DFT results

formula & case & functional & shortest bond length from Ga to the ligand's amine N [Å] & longest bond length from Ga to the ligand's amine N [Å] & shortest bond length from Ga to water [Å] & longest bond length from Ga to water [Å] \\
\hline
aqueous [Ga(C4H13N3)(H2O)3]³⁺ & octahedral, singlet, ligand bound by 3 amine N; ligand, in any protonation state: diethylenetriamine & B3LYP-D4/C-PCM with no outer waters & 2.045 & 2.075 & 2.034 & 2.072 \\